Calculated properties

## vacancy-ordered double perovskite Cs2TeBr6 (Fm-3m)
HSE06 results
calculated smallest direct gap: 2.909 eV

## ordered Mg0.2Zn0.8S0.4Se0.6 (R3m, No. 160)
r2SCAN results
calculated smallest direct gap: 2.073 eV

## SrSeS (Cmcm, No. 63), lattice fixed to that of BaSeS
vdW-DF3-opt1 results
calculated smallest direct gap: 0.758 eV

## ordered Na0.5Rb0.5BiS2 (C2, No. 5)
M06-HF results
calculated smallest direct gap: 6.846 eV

## ordered Mg0.4Zn0.6S0.2Se0.8 (R3m, No. 160)
LDA results
calculated smallest direct gap: 1.731 eV

## ordered CuAlSe0.5S0.5Te (C2, No. 5)
HISS results
calculated smallest direct gap: 2.311 eV
hole mass (harmonic mean over directions): 0.381 m_e

## CdI2-type HfS2, uniaxial strain ∥ [11-20]: +0.75%
HSE06+D3(BJ) results
calculated smallest direct gap: 2.802 eV

## Ba2AuBi (Fm-3m, No. 225)
PBEsol results
calculated smallest direct gap: 0.690 eV

## Cl3F (Cmc21)
sX-LDA results
calculated smallest direct gap: 4.259 eV

## Cs2GeF2Cl4 (I4/mmm), at 3 GPa
HISS results
calculated smallest direct gap: 4.848 eV

## ZnSnF6 (R-3, No. 148), biaxially strained by +3% in the (0001) plane, cell otherwise fixed
DD-RSH-CAM results
calculated smallest direct gap: 10.80 eV

## Al3NAs2 (I-4m2, No. 119), +3% biaxial strain parallel to (001)
HSE06 results
calculated smallest direct gap: 1.431 eV

## CsLiSnBr4Cl2 (C2, No. 5), -3% biaxial strain parallel to (001)
HSE06 results
calculated smallest direct gap: 3.486 eV
energy relative to the unstrained cell: 4.921 meV/atom
mean in-plane stress, positive in tension: -0.754 GPa

## monoclinic As2Se3 (P21/c)
HSE06+D3(BJ) results
calculated smallest direct gap: 2.336 eV
measured: As2Se3 (phase not stated): smallest direct gap 2.2 eV (single crystal, optical absorption and photoconduction)

## Cs2OsO2F4 (C2/m, No. 12), uniaxial strain ∥ [001]: +2.4%
DD-r²SCANH results
calculated smallest direct gap: 5.651 eV

## InAlO3 (R32, No. 155)
LDA results
calculated smallest direct gap: 2.843 eV

## Cs2TeF4Cl2 (I4/mmm)
HSE06 results
calculated smallest direct gap: 4.093 eV

## ordered Cs0.5K0.5Br (R-3m, No. 166), at 2 gigapascals
r2SCAN results
calculated smallest direct gap: 5.180 eV

## Li2AgAsS4 (I-42m, No. 121), +4.5% biaxial strain parallel to (100)
HLE17 results
calculated smallest direct gap: 1.959 eV

## Al2Ge4O11 (P-1, No. 2), lattice fixed to that of Al2Si4O11
HSE06+D3(BJ) results
calculated smallest direct gap: 4.282 eV

## Hf2N2S (P-3m1, No. 164), uniaxial strain ∥ [0001]: +0.75%
AM05 results
calculated smallest direct gap: 1.941 eV

## ordered Sn0.3Ge0.1Si0.6 (R3m, No. 160), +2.25% shear, axes [0001] and [11-20]
MS0 results
calculated smallest direct gap: 0.466 eV

## AlB4N5 (I-4, No. 82), at 2 gigapascals
GFN1-xTB (tight binding) results
calculated smallest direct gap: 4.885 eV

## CuGa3P2Se2 (P-4m2)
HSE06 results
calculated smallest direct gap: 1.591 eV